r²SCAN run on CaGaTaO5 in C2/c finished: enthalpy of formation = -2.93 eV atom⁻¹
r2SCAN+rVV10 run on 6R-TaS2 finished: enthalpy of formation = -1.20 eV atom⁻¹ [measured: TaS2 (hexagonal): formation enthalpy -354 kJ/mol (298 K)]
r²SCAN run on EuAu2Al2 in P4/nmm finished: enthalpy of formation = -0.73 eV atom⁻¹
r²SCAN run on orthorhombic TaO2F in Imma, no. 74 finished: enthalpy of formation = -3.25 eV atom⁻¹
r²SCAN run on thiospinel CuRh2S4 finished: enthalpy of formation = -0.58 eV atom⁻¹
r²SCAN run on SrSi(AsO4)2 in C2/m finished: enthalpy of formation = -2.13 eV atom⁻¹
r2SCAN+rVV10 run on monoclinic BaGa2As2 in P2_1/c, no. 14 finished: enthalpy of formation = -0.81 eV atom⁻¹
r2SCAN+U run on monoclinic Ca3V2O7 in Cm, no. 8 finished: enthalpy of formation = -2.99 eV atom⁻¹
r2SCAN+rVV10 run on ZnIn2Te2Se2 in P1 finished: enthalpy of formation = -0.59 eV atom⁻¹
r2SCAN+U+rVV10 run on W2NCl8 in P-1 finished: enthalpy of formation = -0.88 eV atom⁻¹
r²SCAN run on rhombohedral Sr2Pd3O8 in R-3m, no. 166 finished: enthalpy of formation = -1.37 eV atom⁻¹
r2SCAN+U run on rhombohedral AgV(SO4)2 in R-3, no. 148 finished: enthalpy of formation = -1.62 eV atom⁻¹
r²SCAN run on cubic Bi2Pt2O7 in Fd-3m, no. 227 finished: enthalpy of formation = -0.98 eV atom⁻¹
r²SCAN run on monoclinic Ba2Ir3O8 in C2/m, no. 12 finished: enthalpy of formation = -1.58 eV atom⁻¹
r2SCAN+rVV10 run on Y2SeS2 in Immm finished: enthalpy of formation = -2.34 eV atom⁻¹
r²SCAN run on monoclinic La2Ti2SiO9 in C2/m, no. 12 finished: enthalpy of formation = -3.52 eV atom⁻¹
r²SCAN run on triclinic BaH2SiP4O14 in P-1, no. 2 finished: enthalpy of formation = -2.42 eV atom⁻¹
r²SCAN run on CaCuO2 in Cmcm finished: enthalpy of formation = -1.99 eV atom⁻¹
r2SCAN+rVV10 run on rhombohedral SrCr4Se8 in R-3m, no. 166 finished: enthalpy of formation = -0.97 eV atom⁻¹
r²SCAN run on orthorhombic FePd2Se2 in Ibam, no. 72 finished: enthalpy of formation = -0.26 eV atom⁻¹
r2SCAN+rVV10 run on P2TeO6F2 in P-3 finished: enthalpy of formation = -2.10 eV atom⁻¹
r2SCAN+U run on monoclinic FeTi2O2(PO4)2 in P2_1/c, no. 14 finished: enthalpy of formation = -2.75 eV atom⁻¹
r2SCAN+rVV10 run on orthorhombic Rb2PdTe2 in Immm, no. 71 finished: enthalpy of formation = -0.94 eV atom⁻¹
r2SCAN+rVV10 run on monoclinic ordered Zr0.5Ti0.5Se2 in P2/m, no. 10 finished: enthalpy of formation = -1.42 eV atom⁻¹
r²SCAN run on kieserite-type MgSeO4·H2O in C2/c, no. 15 finished: enthalpy of formation = -1.42 eV atom⁻¹ [measured: MgSeO4(H2O)1 (phase not stated): formation enthalpy -1298.2 kJ/mol (powder, 298.15 K, solution calorimetry)]
r2SCAN+rVV10 run on AgHg2BSe4 in I-4 finished: enthalpy of formation = -0.16 eV atom⁻¹
r²SCAN run on orthorhombic CuScHfS4 in Imma, no. 74 finished: enthalpy of formation = -1.66 eV atom⁻¹
r²SCAN run on BaMgF4 in Cmcm finished: enthalpy of formation = -4.01 eV atom⁻¹
r²SCAN run on monoclinic Ba2Mg3F10 in C2/m, no. 12 finished: enthalpy of formation = -3.99 eV atom⁻¹
r²SCAN run on tetragonal YbCuSb2 in P4/nmm, no. 129 finished: enthalpy of formation = -0.62 eV atom⁻¹
r²SCAN run on tetragonal Ti2Bi in I4/mmm, no. 139 finished: enthalpy of formation = -0.25 eV atom⁻¹
r²SCAN run on hexagonal NiTa3S6 in P6_322, no. 182 finished: enthalpy of formation = -1.15 eV atom⁻¹